Computed values

GaAl2P3 in Cmcm was studied in DFT (PBE), where its average DOS within approximately ±0.4 eV of the Fermi level equals 0.218 states/eV per atom.
Ge1 Hf1 O8 Si1 Zr1 in No. 119 (+3% strain applied along the [110] axis) was studied in DFT (PBE), where its mean transverse normal strain equals -1.040 %.
Cd1 Fe2 Tb2 in No. 127 was studied in DFT (PBE), where its formation energy per atom equals -0.07 eV/atom.
Within PBE+D3(BJ), orthorhombic BaI2 in Pnma is found to have a lowest Γ-point phonon frequency excluding acoustic modes (imaginary reported as negative) of 25.89 cm^-1, a relative permittivity ε_r (electronic contribution, averaged over directions) of 4.457 and a direction-averaged n(0) of 2.111.